Simulation summary

fcc Cu symmetric tilt Σ5 (310)/[001] GB with Ar solute, solute swapped for a Cu atom 1.5 Å from the plane of the boundary, one per 0.81 nm² of boundary area
functional: DFT-r2SCAN
remark: this method missed its lab check; the solute relaxes over 1 Å off that site
impurity segregation energy with respect to the substitutional position in bulk Cu (negative = attractive): -1.43 eV